Computed values

According to r2SCAN meta-GGA, SiC2 (#166) has a magnetization M of 0.0 μ_B/atom.
At the r2SCAN meta-GGA level, HfTi5N4 (#12) shows a formation enthalpy of -1.6 eV per atom.